Simulation summary

compound  case  theory  remark  result
amorphous SiO$_{2}$ with 4.1 F atoms/nm²  surface O atom (bonded to Si, and to B of the adsorbate; level with the adsorbate-free surface's top heavy atom) beside reacted BCl3 (split into BCl2 (on O) and Cl (on Si)), coverage 0.69 × 10¹⁴ cm⁻²  HSE06 ΔSCF on r2SCAN+rVV10 geometries  its lab check passed, but had no case like this; one small patch, and a learned potential made the glass; the surface is metastable, as it has a lower form; other products may be lower  O 1s XPS binding energy referred to the vacuum level of the surface before adsorption and calibrated to a single measured peak 539.29 eV; O 1s binding energy shift relative to the substrate peak 0.48 eV
thermal ALD of Ru on Ru(10-15) from Ru(EtCp)2, then O3  doses: 10 Pa for 2 s then 100 Pa for 10 s, with 5 s purges  a mean-field microkinetic model on optB88-vdW//rev-vdW-DF2 (worse than guessing on published processes)  this model missed its lab check; every site acts as a step edge in the model; the precursor already loosens a ligand as it lands; the model has no sink for the precursor's carbon, so any that stays limits growth; saturation is unsure, as dense layers rebuild the surface  T$_{low}$ of the atomic layer deposition window, scanned from 50 to 400 °C 200 °C